Calculated properties

* B20 cobalt monosilicide, (001) face, film thickness 11.0 Å: PW91 (remark: doubtful: it includes the strain energy of another functional's geometry) surface energy per unit area 1.80 J m-2